AlGaIn4P6 (space group Pm, no. 6), H_i^×, 24-atom supercell / DFT (PBE) / calculated largest Eg near the Fermi energy: 0.684 eV / calculated highest occupied to lowest unoccupied eigenvalue gap: 0.000 eV
L10 GaMn, (110)-oriented surface, 15.3 Å thick layer / DFT (PBEsol) / near-Fermi-level density of states (DOS, window half-width ≈ 0.2 eV): 0.597 states/eV per atom / spin polarization near EF: -24.52 % / maximum site-projected spin moment: 3.242 Bohr magnetons
K4Sb3 (space group Cmcm, no. 63) / DFT (PBE) / formation enthalpy: -0.43 eV per atom
rutile-type iridium oxide, (001)-oriented surface, 8.0 Å thick layer / DFT (PBEsol) (remark: doubtful: it includes the strain energy of another functional's geometry) / surface energy: 2.80 J m⁻²